First-principles data

We ran r²SCAN+rVV10 on the reaction O-H* + Zr(NMe2)4 → O-Zr(NMe2)3* + HNMe2 (first ligand exchange) on hydroxylated ZrO2 (monoclinic) (001), 7.5 bridging OH/nm^2 (A = 1.07 nm² per surface cell) (remark: not checked against measurements; includes a rearrangement after desorption; other bonds change too) and found that its ΔE_des of the gaseous product is 0.05 eV.